DFT results

[DFT (r2SCAN)] Sr2Mg4Ag3Zn [P-4m2]: optical absorption per unit volume of a small spherical particle in water between 400 and 700 nm = 32 μm²/μm³, optical absorption per unit volume of a small spherical particle in water between 700 and 1350 nm = 2.5 μm²/μm³
[DFT (r2SCAN)] Ta₃InC [#63]: optical absorption per unit volume of a small spherical particle in water between 400 and 700 nm = 13 μm²/μm³, optical absorption per unit volume of a small spherical particle in water between 700 and 1350 nm = 4.7 μm²/μm³
[DFT (r2SCAN)] Zr2AuO [Cmcm]: optical absorption per unit volume of a small spherical particle in water between 400 and 700 nm = 17 μm²/μm³, optical absorption per unit volume of a small spherical particle in water between 700 and 1350 nm = 4.3 μm²/μm³
[DFT (r2SCAN)] LaNi₂Ir [#166]: optical absorption per unit volume of a small spherical particle in water between 400 and 700 nm = 13 μm²/μm³, optical absorption per unit volume of a small spherical particle in water between 700 and 1350 nm = 3.1 μm²/μm³